Crystal & Space group & Theory & Calculated lowest direct bandgap [eV] & Calculated fundamental gap including spin–orbit effects [eV] \\
\hline
C$_{17}$H$_{16}$N$_2$O$_3$ & #2 & HSE06 & 1.99 & 1.99 \\
C8H14O10S2 & P21 & HSE06 & 6.39 & 6.26 \\